Calculated properties

* amorphous In-Ga-Zn oxide (In:Ga:Zn = 1:4:1), O atom (neighbours Ga at 1.84 Å (which has 4 O), Ga at 1.89 Å (3 O), In at 2.13 Å (6 O); 3.03 Å from the defect) at an O vacancy (charge +1; the missing O was bonded to 1 In and 2 Ga; nearest metals Ga at 1.8 Å, Ga at 2.0 Å, In at 3.1 Å, Ga at 3.2 Å and Zn at 3.3 Å): r²SCAN (remark: a learned potential made the glass; this form is never the stable one in HSE06) net s spin on the atom (in its PAW sphere) 0.007 electrons, net p spin on the atom (in its PAW sphere) 0.061 electrons
* gas-phase reaction RuO4 + Si(OOH)(OSiH3)3 → RuO3(OOSi(OSiH3)3)(OH), second reactant: a molecular model of a hydroperoxide; surface modeled: silica: ωB97X-D3(BJ) (remark: a species has a lower, rearranged form) Hirshfeld charge on the Ru in the product 1.03 e
* the gas-phase oxidative addition Ir(Me-amd)(CO)2 + H2 → IrH2(Me-amd)(CO)2, Me-amd: N,N'-dimethylacetamidinate: transition-state theory with Eckart tunneling on PBE0-D3(BJ)//ωB97X-D3(BJ) (remark: the same calculation in ωB97M-V missed its lab check on rates; may be far slower at low pressure) log10 of the rate constant in cm³ molecule⁻¹ s⁻¹ (100 °C, high-pressure limit) -22.6, log10 of the rate constant in cm³ molecule⁻¹ s⁻¹ (200 °C, high-pressure limit) -20.4, log10 of the rate constant in cm³ molecule⁻¹ s⁻¹ (300 °C, high-pressure limit) -18.9, log10 of the rate constant in cm³ molecule⁻¹ s⁻¹ (400 °C, high-pressure limit) -17.8
* α-cristobalite SiO2(101) with 4.9 single silanols per nm², surface O atom (bonded to Si, and to Ta of the adsorbate; 0.3 Å below the adsorbate-free surface's top heavy atom) beside the adsorbed product of the step O-TaCl4* + BEt3 → O-TaEtCl3* + BEt2Cl (earlier: TaCl5 binds at O-H and loses Cl as HCl), coverage 0.61 per nm²: HSE06 ΔSCF on r²SCAN+rVV10 geometries (remark: its lab check passed, but had no case like this; the product may have lower forms) core-level O 1s binding energy (from the vacuum level of the adsorbate-free surface, calibrated to one measured line) 537.68 eV, core-level O 1s binding-energy shift (relative to the substrate's own line) -0.28 eV